Computed values

r²SCAN+rVV10 gives the reaction aniline → C6H6N* + H* (by C-H scission, with the H going to the surface's O) on molybdenum (110) surface with an ordered (2×1) oxygen adlayer in three-fold hollows at half-monolayer coverage (1.12 nm² cell) a Bader charge of the reacting Mo atom at the transition state of 0.37 e, a Bader charge of the reacting O atom at the transition state of -1.17 e, a Bader charge of the reacting C atom at the transition state of -0.38 e and a Bader charge of the reacting H atom at the transition state of 0.50 e.